Crystal	Case	Functional	Remark	Centroid of the third-lowest spin-majority Ti d resonance in the CB relative to E_VBM [eV]	Bottom of the third-lowest majority-spin Ti d level in the conduction band (above the valence band edge) [eV]	Top of the third-lowest majority-spin Ti d level in the conduction band (above the valence band edge) [eV]	Third-lowest majority-spin Ti-d level occupancy in the conduction band [%]	Share on Ti of the third-lowest majority-spin Ti d level in the conduction band [%]
Zn2SnO4 (P4122) doped with Ti on 3.12% of the Zn sites (7.7×10²⁰ cm⁻³)	neutral dopant in a periodic supercell, site coordinated by 6 O, undoped r2SCAN lattice parameters, without SOC	TASK on r2SCAN geometries	not checked against measurements	6.25	5.84	6.57	0.0	35